Computed values

When Ti2RhPtZn2 in P-6m2 is calculated with PET-OMat-S (machine-learned potential), the formation energy is -0.58 eV per atom.
When L10 IrNb (under biaxial strain of +0.8% in the (110) plane) is calculated with vdW-DF-cx, the N(E) within ~0.2 eV of E_F is 0.839 states/eV per atom, the mean Fermi velocity ⟨v_F⟩ is 6.107 10⁵ m/s, the E_strained − E_unstrained is 1.885 meV per atom and the average in-plane stress (tensile positive) is 2.295 GPa.